Calculated properties

r2SCAN+rVV10 run on amorphous GeO2, reaction Ge-O + HBr → Ge-Br + H-O of one molecule with one Ge-O bond, at one 1.76 Å bond picked as typical, with the attacked Ge bonded to 4 O, and the leaving O to 2 Ge at an angle of 116° to the bond, before the molecule comes (remark: a learned potential made the glass) finished: q_Bader(attacked Ge) = 2.49 e, q_Bader(leaving O) = -1.23 e
r2SCAN+rVV10 run on non-crystalline GeSe₂, reaction Ge-Se + HF → Ge-F + H-Se of one molecule with one Ge-Se bond, transition state for attack on a representative 2.37 Å Ge–Se bond, attacked Ge coordinated by 4 Se, leaving Se by 2 Ge at 98° to that bond (remark: a learned potential made the glass; the highest of 2 saddles) finished: q_Bader(attacked Ge) = 1.24 e, q_Bader(leaving Se) = -0.34 e, net Bader charge on the reacting molecule's F = -0.72 e, net Bader charge on the transferring H = 0.28 e